Computed values

compound; symmetry; case; functional; remark; highest zone-center phonon frequency [cm-1]
Ga2Al2Se3S; P3m1, No. 156; at a pressure of 3 GPa; PBE+D3(BJ); without LO-TO splitting; 486